First-principles data

formula	space group	functional	remark	formation energy from the elements [eV/atom]
Li₂CaMgBr₆	R3	r2SCAN	-	-2.0
TiNbMnRu	P4mm	r2SCAN	-	-0.4
Rb₂NaIrCl₆	P3̄m1	HSE06	-	-1.5
RbKMgH₄	I4mm	r2SCAN-L	doubtful: it includes the strain energy of another functional's geometry	-0.3
In2GeTe6	C2/c	SevenNet-0 (machine-learned potential)	-	-0.2
RbLiBr₂	P4/nmm	PET-OMat-S (machine-learned potential)	-	-1.8
V₂Se₃SN₆Cl₄	P1	r2SCAN	doubtful: it includes the strain energy of another functional's geometry	-0.3
Pt5S3Se5Te2	P3m1	rev-vdW-DF2	doubtful: it includes the strain energy of another functional's geometry	-0.4
Cs₂Zn₇CdP₂As₄	Fmm2	SevenNet-l3i5 (machine-learned potential)	-	-0.3
BaSbSe₂F	P2₁/c	r2SCAN+D3(BJ)	-	-1.9
Hg2ZnSeTe2	Cm	PET-OMat-S+D3(BJ) (machine-learned potential)	-	-0.2
MgYCo₃Cu	R3m	r2SCAN	-	-0.1
TaMo8	I4/mmm	r2SCAN	-	-0.1
ZrIrAlGa	Cmc2₁	BLYP	doubtful: it includes the strain energy of another functional's geometry	-0.7
Co2Sb3	R-3c	HSE06	doubtful: it includes the strain energy of another functional's geometry	0.0
Cd₃Ga	Cmcm	r2SCAN	-	0.1